DFT (LDA) run on BiSe4Te (P2/m), isolated sheet, 1 layer finished: mean density of states in a window of roughly ±0.2 eV centred on EF = 0.468 states/eV per atom